DFT results

| crystal | space group | case | functional | remark | result | observed |
|---|---|---|---|---|---|---|
| HfZr3O8 | Pmm2 | - | r2SCAN meta-GGA | - | calculated maximum bandgap in the neighbourhood of the Fermi energy 4.684 eV; calculated energy of the lowest unoccupied state relative to the highest occupied state 4.684 eV | - |
| O4 Sc2 Zn1 | R3m | substitutional titanium on the scandium site (Ti_{Sc}) (6-fold site), 1 of 8 replaced | HSEsol | - | calculated maximum bandgap in the neighbourhood of the Fermi energy 2.770 eV; calculated energy of the lowest unoccupied state relative to the highest occupied state 1.584 eV; total magnetic moment per cell 0.997 Bohr magnetons; highest spin moment of any atom 0.875 Bohr magnetons | - |
| Cd1 S2 Se2 Zn3 | P3m1 | substitutional aluminum on the zinc site (Al_{Zn}) (next to 4 S), doped with 16.7% aluminum | DFT-LDA | - | calculated maximum bandgap in the neighbourhood of the Fermi energy 0.425 eV; calculated energy of the lowest unoccupied state relative to the highest occupied state 0.000 eV | - |
| Zn2Sn3O8 | P63mc | - | PW91 | - | calculated maximum bandgap in the neighbourhood of the Fermi energy 1.468 eV; calculated energy of the lowest unoccupied state relative to the highest occupied state 1.468 eV | - |
| Mg2SnSiN4 | C2 | Bi substituting for Sn, 1 in 4 | PBEsol+D3(BJ) | - | calculated maximum bandgap in the neighbourhood of the Fermi energy 1.179 eV; calculated energy of the lowest unoccupied state relative to the highest occupied state 0.000 eV | - |
| Al3 As1 P2 | P3m1 | - | SCAN | - | calculated maximum bandgap in the neighbourhood of the Fermi energy 1.688 eV; calculated energy of the lowest unoccupied state relative to the highest occupied state 1.688 eV | - |
| Al1 N2 Sc1 | Pna2₁ | - | r2SCAN+rVV10 | - | calculated maximum bandgap in the neighbourhood of the Fermi energy 3.404 eV; calculated energy of the lowest unoccupied state relative to the highest occupied state 3.404 eV | - |
| Al1 In1 O3 | R3̄ | - | HSE06@PBE | - | calculated maximum bandgap in the neighbourhood of the Fermi energy 4.272 eV; calculated energy of the lowest unoccupied state relative to the highest occupied state 4.272 eV | - |
| Cd4SSe3 | Cm | - | PBE+D3(BJ) | - | calculated maximum bandgap in the neighbourhood of the Fermi energy 0.812 eV; calculated energy of the lowest unoccupied state relative to the highest occupied state 0.812 eV | - |
| WMoTe4 | P-6m2 | - | HSE06@PBE | - | calculated maximum bandgap in the neighbourhood of the Fermi energy 1.153 eV; calculated energy of the lowest unoccupied state relative to the highest occupied state 1.153 eV | - |
| La2 Lu1 O9 Y3 | Cm | neutral yttrium vacancy (V_{Y}) (site 2 of 3), 30-site supercell | DFT (PBE) | - | calculated maximum bandgap in the neighbourhood of the Fermi energy 3.525 eV; calculated energy of the lowest unoccupied state relative to the highest occupied state 0.098 eV | - |
| SiGe | Imm2 | - | PBE0@PBE | - | calculated maximum bandgap in the neighbourhood of the Fermi energy 1.567 eV; calculated energy of the lowest unoccupied state relative to the highest occupied state 1.567 eV | Si0.5Ge0.5 (alloy, amorphous): optical gap 1.43 eV (film, hydrogenated a-Si,Ge:H, about 50 at.% Ge, magnetron sputtered, Tauc plot) |
| GeBi2Te4 | - | Cd substituting for Bi (site 2 of 2) in a sheet, 1 in 8 | DFT (PBEsol) | - | calculated maximum bandgap in the neighbourhood of the Fermi energy 0.630 eV; calculated energy of the lowest unoccupied state relative to the highest occupied state 0.000 eV | - |
| In1 N5 Sc4 | C2/m | - | optB88-vdW | - | calculated maximum bandgap in the neighbourhood of the Fermi energy 0.766 eV; calculated energy of the lowest unoccupied state relative to the highest occupied state 0.766 eV | - |
| Hg3 S2 Te1 | C2 | substitutional bromine on the sulfur site (Br_{S}), 1 of 8 replaced | PBE+D3(BJ) | - | calculated maximum bandgap in the neighbourhood of the Fermi energy 0.359 eV; calculated energy of the lowest unoccupied state relative to the highest occupied state 0.000 eV | - |
| Ge1 Si15 | Amm2 | substitutional indium on the silicon site (In_{Si}) (site 4 of 8), 1 of 30 replaced | HSE06 hybrid DFT | - | calculated maximum bandgap in the neighbourhood of the Fermi energy 0.684 eV; calculated energy of the lowest unoccupied state relative to the highest occupied state 0.000 eV | - |
| ScAl3N4 | Cm | - | DFT (PBE) | - | calculated maximum bandgap in the neighbourhood of the Fermi energy 3.381 eV; calculated energy of the lowest unoccupied state relative to the highest occupied state 3.381 eV | - |
| pyrargyrite Ag3SbS3 | R3c | - | mBJ | - | calculated maximum bandgap in the neighbourhood of the Fermi energy 0.950 eV; calculated energy of the lowest unoccupied state relative to the highest occupied state 0.950 eV | optical gap 1.93 eV (pyrargite, single crystal, 300 K, absorption edge) |
| T2-MgAl₂C₂ | - | substitutional tin on the aluminum site (Sn_{Al}), 1 of 12 replaced | PBE+D3(BJ) | - | calculated maximum bandgap in the neighbourhood of the Fermi energy 1.605 eV; calculated energy of the lowest unoccupied state relative to the highest occupied state 0.000 eV | - |
| O4 Si1 Zn2 | I4̄2d | - | HSE06 hybrid DFT | - | calculated maximum bandgap in the neighbourhood of the Fermi energy 4.494 eV; calculated energy of the lowest unoccupied state relative to the highest occupied state 4.494 eV | O4 Si1 Zn2 (willemite, R-3): band gap 5.4 eV |
| Ag1 Na1 Se1 | P4/nmm | neutral silver vacancy (V_{Ag}), 24-site supercell | r2SCAN meta-GGA | - | calculated maximum bandgap in the neighbourhood of the Fermi energy 0.954 eV; calculated energy of the lowest unoccupied state relative to the highest occupied state 0.000 eV | - |
| Al2 As1 Sb1 | P2 | substitutional gallium on the aluminum site (Ga_{Al}) (site 2 of 2), 1 of 12 replaced | HSE06@PBE | - | calculated maximum bandgap in the neighbourhood of the Fermi energy 1.624 eV; calculated energy of the lowest unoccupied state relative to the highest occupied state 1.624 eV | - |
| Hf1 O4 Ti1 | Pmc2₁ | neutral oxygen self-interstitial (Oᵢ), 24-site supercell | DFT-LDA | - | calculated maximum bandgap in the neighbourhood of the Fermi energy 2.692 eV; calculated energy of the lowest unoccupied state relative to the highest occupied state 2.692 eV | Hf1 O4 Ti1 (orthorhombic, Pbcn): optical gap 3.42 eV (film, annealed, indirect allowed transition, XPS Hf:Ti 0.38:0.62, optical absorption) |
| Cl1 K1 | - | substitutional oxygen on the chlorine site (O_{Cl}), 1 of 16 replaced | B3LYP | doubtful | calculated maximum bandgap in the neighbourhood of the Fermi energy 3.493 eV | undoped Cl1 K1 (rocksalt, Fm-3m): band gap 8.6 eV (80 K, direct, Γ15(3/2)-Γ1 interband threshold, optical absorption) |